Computed values

clinopyroxene MgGeO3 (space group C2/c) by r2SCAN => r2SCAN electronic dielectric constant 3.17
SrGeO3 (space group P63/mmc, hexagonal) by r2SCAN => r2SCAN electronic dielectric constant 3.74
Cs4MoO5 (space group C2, monoclinic) by r2SCAN => r2SCAN electronic dielectric constant 3.26
Hg2(CN2)Cl2 (space group P21/c) by r2SCAN => r2SCAN electronic dielectric constant 4.17
LaSi3N5 (space group P212121, orthorhombic) by r2SCAN => r2SCAN electronic dielectric constant 4.98
Tl2MoO4 (space group C2, monoclinic) by r2SCAN => r2SCAN electronic dielectric constant 4.50
CsBiF6 (space group R-3) by r2SCAN => r2SCAN electronic dielectric constant 2.22
Zn2SeCl2 (space group I-4m2, tetragonal) by r2SCAN => r2SCAN electronic dielectric constant 4.01
K2In2Al3F13 (space group C2/m) by r2SCAN => r2SCAN electronic dielectric constant 3.16
BiGeAsO6 (space group P312, trigonal) by r2SCAN => r2SCAN electronic dielectric constant 4.64
Ge3SeS2 (space group Cmc21, orthorhombic) by r2SCAN => r2SCAN electronic dielectric constant 9.10
BaPb(CO3)2 (space group Pmm2, orthorhombic) by r2SCAN => r2SCAN electronic dielectric constant 3.52
Ba2ZnSe3 (space group Pnma, orthorhombic) by r2SCAN => r2SCAN electronic dielectric constant 5.63
LiAgSn2Te3 (space group R3m) by r2SCAN => r2SCAN electronic dielectric constant 20.66
GaNH2 (space group P-3m1, trigonal) by r2SCAN => r2SCAN electronic dielectric constant 3.44
TlSbF6 (space group R-3, rhombohedral) by r2SCAN => r2SCAN electronic dielectric constant 2.51
HgTaO3 (space group P-31m) by r2SCAN => r2SCAN electronic dielectric constant 4.57
SnGeS3 (space group Cc, monoclinic) by r2SCAN => r2SCAN electronic dielectric constant 6.05
ZrO2 (space group Pca21, orthorhombic) by r2SCAN => r2SCAN electronic dielectric constant 5.04 [lab value: ZrO2 (phase not stated): electronic permittivity 4.8 (refractive index squared)]
TlRa2NbO6 (space group Fm-3m) by r2SCAN => r2SCAN electronic dielectric constant 5.19
LiBi(CO3)2 (space group Pmn21) by r2SCAN => r2SCAN electronic dielectric constant 3.58
Pb2GeF8 (space group C2/m, monoclinic) by r2SCAN => r2SCAN electronic dielectric constant 2.67
Na2CuAs (space group Cmcm, orthorhombic) by r2SCAN => r2SCAN electronic dielectric constant 9.45
NaAsS2 (space group P21/c, monoclinic) by r2SCAN => r2SCAN electronic dielectric constant 5.63
Na2Li2AgCl5 (space group Immm, orthorhombic) by r2SCAN => r2SCAN electronic dielectric constant 2.97
chalcopyrite ZnSiP2 by r2SCAN => r2SCAN electronic dielectric constant 9.45 [lab value: electronic permittivity 9.26 (in the basal plane, 300 K, infrared reflectivity)]
3R-ZnIn2S4 by r2SCAN => r2SCAN electronic dielectric constant 6.82 [lab value: ZnIn2S4 (layered): electronic permittivity 6 (in the basal plane, 300 K, infrared)]
Cu2Te (space group Fm-3m, cubic) by r2SCAN => r2SCAN electronic dielectric constant 20.09 [lab value: Cu2Te (hexagonal, P6/mmm): electronic permittivity 17]
BaSrTi2O6 (space group P63/mmc, hexagonal) by r2SCAN => r2SCAN electronic dielectric constant 5.03 [lab value: Ba0.5Sr0.5TiO3 (alloy, Pm-3m): electronic permittivity 5.43 (298 K, square of refractive index, film deposited at 25% OMR, refractive index squared)]
Sr3ZnNb2O9 (space group P-3m1, trigonal) by r2SCAN => r2SCAN electronic dielectric constant 4.47
BiSb3O6 (space group P1) by r2SCAN => r2SCAN electronic dielectric constant 4.93
CdHSI (space group Pmn21, orthorhombic) by r2SCAN => r2SCAN electronic dielectric constant 5.18